{"formula": "Ba2AlTaO6", "sg": "P4/mmm", "xc": "DFT (PBEsol)", "mass per unit volume [g/cm3]": 7.561, "average nearest-neighbor distance ⟨dNN⟩ [Å]": 2.127, "cell length a [Å]": 3.992, "c-axis lattice parameter [Å]": 7.974, "⟨d⟩ from the Al site to its 6 NNs [Å]": 2.002}
{"formula": "BaSrZr2O6", "sg": "Amm2", "case": "ε_[001] = -2.4%, uniaxial", "xc": "DFT (PBEsol)", "CBM effective mass [m_0]": 0.48}
{"formula": "HfZr2WC4", "sg": "Cm", "xc": "DFT (PBE)", "remark": "doubtful: it includes the strain energy of another functional's geometry", "ΔHf [eV per atom]": -0.7}
{"formula": "Sn4SiGe3", "sg": "P3m1", "case": "+1.5% (0001) biaxial strain", "xc": "LAK", "density of states within about 0.2 eV of the Fermi energy [states/eV per atom]": 0.068}